ordered Zn$_{0.25}$Mg$_{0.75}$S (P$\bar{4}$3m, #215) by HSE → computed minimum direct band gap 4.306 eV
zircon-type ZrSiO$_4$, +2% isotropic strain within the (110) plane by HSE → computed minimum direct band gap 6.698 eV, E$_{strain}$ 8.648 meV atom⁻¹, ⟨σ$_∥$⟩ (tension positive) 6.493 GPa
CH$_4$N$_2$Se (Pmc2$_1$, #26), sheared by +1.8% between the [100] and [001] axes by r2SCAN+D3(BJ) → computed minimum direct band gap 3.219 eV
Pb$_4$Hf$_3$O$_{10}$ (I4/mmm, #139), with the lattice vectors of Ba$_4$Hf$_3$O$_{10}$ by HSE → computed minimum direct band gap 3.131 eV
ZrPdPb (F-43m), on the lattice of TiPdPb by SOGGA11-X → computed minimum direct band gap 2.760 eV
Mg$_3$HgZn$_3$O$_7$ (R3m, #160) by WC (remark: doubtful: the gap is so narrow that the bands may be crossed or inverted) → computed minimum direct band gap 0.135 eV
Ca$_4$As$_2$HBr (R$\bar{3}$m, #166) by DD-r2SCANH → computed minimum direct band gap 2.835 eV
La$_2$SnBr$_2$ (R$\bar{3}$m, #166), -2% isotropic strain within the (0001) plane by rVV10 (remark: doubtful: the gap is so narrow that the bands may be crossed or inverted) → computed minimum direct band gap 0.236 eV
LiCaLuF$_6$ (P3, #143), under uniaxial strain of +1.6% in the [1$\bar{1}$00] direction, other dimensions fixed by SG4 → computed minimum direct band gap 7.751 eV
Pb$_2$Sn$_2$Se$_3$Te (P4mm, #99) by GGA-PBEsol → computed minimum direct band gap 0.513 eV
C$_4$H$_4$S$_2$ (P2$_1$, #4) by r2SCAN+D3(BJ) → computed minimum direct band gap 2.025 eV
CuZnHgBSe$_4$ (I$\bar{4}$, #82) by HSE → computed minimum direct band gap 1.323 eV, direction-averaged hole mass m$_h$ (harmonic mean) 0.279 m0
BaSnSb$_2$O$_8$ (C2/m, #12) by GW (G0W0 from r2SCAN) → computed minimum direct band gap 4.250 eV
LiTiIrSn (F$\bar{4}$3m, #216) by r²SCAN → computed minimum direct band gap 1.716 eV
germanium oxide (I4$_1$/amd, #141) by GGA-PBEsol → computed minimum direct band gap 2.917 eV [experiment: GeO2 (rutile, P42/mnm): optical gap 5.35 eV (direct-allowed transition)]
CsRb$_3$Pd$_2$H$_8$ (P$\bar{4}$, #81), at 4 GPa by HSE → computed minimum direct band gap 4.323 eV, direction-averaged hole mass m$_h$ (harmonic mean) 1.618 m0